## monoclinic AlMgBi2O6 [#14]
r2SCAN results
plasma energy: 1.49 eV
rms electron group velocity at E_F: 1.55 ×10⁵ m/s
ρλ: 37.1 ×10⁻¹⁶ Ω m²
lowest free-carrier plasma energy: 1.05 eV
largest principal plasma frequency: 2.04 eV
resistivity scaling figure of merit ρλ for the best axis: 20.9 ×10⁻¹⁶ Ω m²

## monoclinic CaEuO2H2I2 [#8]
r²SCAN+U results
mean Eu spin magnetic moment including the spin polarization it induces: 6.99 Bohr magnetons